Calculated properties

| crystal | space group | system | functional | remark | formation energy [eV] |
|---|---|---|---|---|---|
| In3AlNP3 | Amm2 | neutral missing In atom (next to 1 N), 32-atom supercell, elemental reference states | PET-OMat-S (machine-learned potential) | - | 4.07 |
| TiNb3Al2C2 | P3m1 | neutral Nb vacancy (site 2 of 3), 32-atom cell, from the pure elements | optB88-vdW | doubtful: it includes the strain energy of another functional's geometry | 4.18 |
| TaNbO5 | Pm | neutral missing O atom (next to 1 Nb and 1 Ta), +2.4% biaxial strain in the (001) plane of the ordered structure, 28-atom supercell, referenced to the pure elements | rev-vdW-DF2 | doubtful: it includes the strain energy of another functional's geometry | 5.85 |
| MoW2S6 | - | neutral antisite S on the Mo sublattice in a sheet, 36-atom supercell, elemental reference states | GGA-PBEsol | - | 6.17 |
| ScInAlN3 | P3m1 | neutral antisite Al on the In sublattice, 24-atom supercell, elemental reference states | DFT-LDA | doubtful: it includes the strain energy of another functional's geometry | -2.28 |
| ordered Sb2Se1.5Te1.5 | Pm | neutral missing Se atom (site 5 of 6), 40-atom supercell, elemental reference states | SevenNet-l3i5 (machine-learned potential) | doubtful: it includes the strain energy of another functional's geometry | 0.89 |
| Y2PCl3 | P4/mmm | neutral Cl vacancy (4-fold site), 24-atom cell, from the pure elements | SevenNet-0 (machine-learned potential) | - | 4.28 |
| Ag3In2BiO6 | C2/m | neutral O vacancy (site 2 of 2), 36-atom cell, from the pure elements | DFT-LDA | doubtful: it includes the strain energy of another functional's geometry | 3.98 |
| TaW3Se8 | Pmm2 | neutral missing Se atom (site 3 of 4), 24-atom supercell, elemental reference states | optB88-vdW | doubtful: it includes the strain energy of another functional's geometry | 2.96 |
| TaSiC2 | P3m1 | neutral missing Si atom, 36-atom supercell, elemental reference states | PET-MAD-S 1.6 (machine-learned potential) | - | 2.55 |
| GeSb2Te4 | - | neutral missing Te atom (next to 6 Sb) in a sheet, 28-atom supercell, elemental reference states | GGA-PBE | - | 1.56 |
| ordered WS0.5Se1.5 | P3m1 | neutral missing W atom (next to 3 S and 3 Se), 24-atom supercell, elemental reference states | MACE-MPA-0+D3(BJ) (machine-learned potential) | - | 3.60 |